- atomic Cl on Si-terminated NiSi2(111) with 15.6 Si per nm² preadsorbed, 1.15 nm² cell: rev-vdW-DF2 shortest bond from adsorbate Cl to surface Si 2.11 Å
- adsorbed Cl atom on the Si-terminated (112) surface of tetragonal MoSi2 carrying 1.8 preadsorbed C6H6 per nm², 1.65 nm² cell: rev-vdW-DF2 (remark: an adsorbed state may be short-lived) shortest bond from adsorbate Cl to surface Si 2.15 Å
- atomic Cl adsorbed on Si-terminated CoSi2(111) precovered with 0.7 iPr-dad per nm², 1.49 nm² cell, iPr-dad: 1,4-diisopropyl-1,4-diazabutadiene: rev-vdW-DF2 shortest bond from adsorbate Cl to surface Si 2.13 Å